Mg3Cu2 (space group P-3m1), on the lattice of Mg3Zn2; DFT (PBEsol); phonon-limited basal-plane resistivity at room temperature 9.085 μΩ cm; c-axis ρ_e-ph at room temperature 8.271 μΩ cm; λ_e-ph 0.407; electronic mean free path ℓ at room temperature 10.80 nm
InAlB2P4 (space group Pmm2); DFT (r2SCAN); volume per atom 16.8 Å^3/atom
Hg4ZnSeTe4 (space group R3m); PET-OMAD-S (machine-learned potential); volume per atom 32.1 Å^3/atom
Pd3Ga2 (space group I4/mmm); hybrid DFT (HSE06); heat of formation -0.77 eV per atom
NiCo2Cd3 (space group P4/mmm); DFT (PBEsol); DOS near E_F (about ±0.2 eV) 1.333 states/eV per atom; spin polarisation in the vicinity of the Fermi level -59.21 %; VRH shear modulus G 32.30 GPa; VRH Young's modulus 89.14 GPa; c11 129.2 GPa; c12 124.0 GPa
LuZrPd2Sb2 (space group P-3m1), at the lattice parameters of LaZrPd2Sb2; DFT (r2SCAN); DOS near E_F (about ±0.2 eV) 0.551 states/eV per atom
Ba2PtZnSb2 (space group Amm2); DFT (r2SCAN); volume per atom 30.8 Å^3/atom
BaPt2Cu4 (space group I4/mmm); DFT (PBEsol); volume per atom 15.8 Å^3/atom
RbScMgBr6 (space group P312); HSE06+BSE; E_b^exc of the direct-exciton ground state 1.713 eV; excitation energy of the lowest-lying bright excitonic state 3.171 eV; n(589 nm) with excitonic effects 1.929
BaScGeF (space group P4/nmm); hybrid DFT (HSE06); lowest ω_opt(Γ) (< 0 if imaginary) 52.02 1/cm
InGaBi2 (space group P-4m2), at the lattice parameters of InGaSb2; DFT-LDA; calculated band-gap energy 0.00 eV
MgCd2BeSe4 (space group Pm), on the lattice of MgCd2BeS4; DFT (r2SCAN); calculated band-gap energy 2.24 eV